Simulation summary

At the GGA-PBEsol level, wolframite-type NiMoO4 in P2/c (remark: not the ground state) shows a cell volume per atom of 10.2 Å3/atom.
According to HSE06, ordered Ba<sub>2</sub>HgAs<sub>0.5</sub>P<sub>1.5</sub> in Cm has a cell volume per atom of 31.0 Å3/atom.